Simulation summary

DFT (r2SCAN) run on tetragonal barium ruthenium germanide (BaRu2Ge2) (I4/mmm) finished: E_compound − E_competing phases = 26 meV atom⁻¹
DFT (r2SCAN) run on orthorhombic barium cerium oxide (Ba2CeO4) (Pbam) finished: net magnetization = 0.00 Bohr magnetons per atom
DFT (r2SCAN) run on IrInSn (F-43m) finished: formation energy from the elements = -0.29 eV/atom
DFT (PBE) run on cubic thorium sulfide (ThS) (Fm-3m) finished: formation energy from the elements = -1.86 eV/atom [measured: formation enthalpy = -418.7 kJ/mol (face-centred cubic)]
Our DFT code (LDA, rigid bands) run on NC|Si2|CH3 at +1.9% strain with 25×10¹² electrons per cm² finished: ΔE_g (Stark) = 11 meV, applied gate voltage = -1.32 V, capacitance equivalent thickness = 1.67 nm
VASP (PBEsol with hybrid band edges) run on GaSe, doped with 10^17.3 cm⁻³ Cd and 10^20.7 cm⁻³ Te, grown at 900 °C with anion share 0.8 finished: log10 p (cm^-3) = 15.67, common logarithm of the compensating charge per cubic centimetre = 17.12, common logarithm of the solubility per cubic centimeter = 18.29, dopant supersaturation = -0.255 eV
HSE06 momentum matrix elements and transition energies run on C–Ge center in Ga30In6N36 finished: radiative capture coefficient C_n = 3.55 10⁻¹³ cm³/s
DFT (r2SCAN) run on trigonal lithium zinc aluminum fluoride (LiZnAlF6) (P312) finished: computed direct gap E_g^dir = 6.81 eV
DFT (r2SCAN) run on tetragonal gadolinium copper oxide (Gd2CuO4) (I4/mmm) finished: net magnetization = 0.00 Bohr magnetons per atom
DFT (r2SCAN) run on monoclinic Gd1 Mo2 O9 Sb1 (C2/c), neutral vacant O site, O-rich finished: defect formation enthalpy ΔH_f = 4.13 eV
DFT (r2SCAN) run on rhombohedral tungsten molybdenum carbide (W2MoC3) (R32) finished: formation energy from the elements = -0.17 eV/atom
r2SCAN+rVV10 run on tetragonal copper mercury aluminum telluride (CuHg2AlTe4) (I-42m) finished: volumetric mass density = 6.79 g/cm^3, E_compound − E_competing phases = 7 meV atom⁻¹, crystal binding energy relative to isolated atoms = 2.69 eV/atom
Our DFT code (r2SCAN) run on SnS incorporating 10% SnSe and 10^18.55 silver atoms per cm³, grown at 400 °C with anion share 1 under a hydrogen pressure of 10^−1.5 bar and subsequently heat-treated at 400 °C (remark: hydrogen from H2 or its compound with the anion, whichever gives it the lower chemical potential) finished: log10 p (cm^-3) = 19.79, common logarithm of the compensating charge per cubic centimetre = 13.04, common logarithm of the solubility per cubic centimeter = 19.38, dopant supersaturation = -0.119 eV
the study of a defect (r2SCAN, against HSE06's band edges, with one trapped carrier's self-interaction removed) run on triclinic magnesium palladium chloride (MgPdCl4) (P-1), Li-on-Mg substitution finished: formation energy of the defect with the Fermi level at mid-gap, under growth conditions that favour it = 0.44 eV
DFT (r2SCAN) run on PrYPd2 (Pmmn) finished: formation energy from the elements = -0.86 eV/atom
DFT (r2SCAN) run on orthorhombic Ac-Ni-Ga compound AcNi2Ga3 (Cmcm) finished: computed VBM–CBM gap = 0.00 eV
an optimally tuned hybrid (PBE-based, with a spin-orbit correction) run on tetragonal Ge1 Hf2 O6 (I41/a) finished: computed E_g,dir − E_g,fund (OT hybrid functional) = 0.04 eV
DFT (r2SCAN) run on beta-LuBO3 finished: computed VBM–CBM gap = 5.71 eV
PET-MAD, by classical dynamics run on double perovskite Ba2ScNbO6, element: O, temperature: 1200, vacancies: 2 finished: O diffusion activation energy E_a (2% of O sites vacant, MD with a universal MLIP) = 0.80 eV
VASP (PBE, k-mesh) run on OV⁰ defect in cubic SiC with one carbon atom in a back position finished: ZPL = 0.9918 eV, Huang-Rhys factor S = 1.76, Δμ_z = -0.387 D
DFT (r2SCAN) run on SmPt2B2C (P4/mmm) (remark: 4f moments left out) finished: net magnetization = 0.00 Bohr magnetons per atom
DFT (r2SCAN) run on orthorhombic sodium cadmium chloride (Na2CdCl4) (Pbam) finished: electronic contribution to the dielectric constant from r2SCAN = 2.80
DFT (r2SCAN) run on monoclinic cesium protactinium oxide (CsPaO3) (C2/m) finished: formation energy from the elements = -3.25 eV/atom
HSE (33% exact exchange) with PBEsol spin-orbit shift run on GaAs with Zn impurities at 10^19.55 cm⁻³, grown at 875 °C under conditions corresponding to 0.45 on a scale from anion-poor (0) to anion-rich (1) finished: acceptor transition level relative to the VBM = 0.0236 eV